Simulation summary

Compound, Symmetry, Case, Functional, Remark, Magnetic moment per atom [μB/atom]
YMnCuSb₂, I-4m2, -, WC, not the ground state, 0.7
VFeCoGa, F-43m, -0.8% [001] uniaxial strain, WC, -, 0.2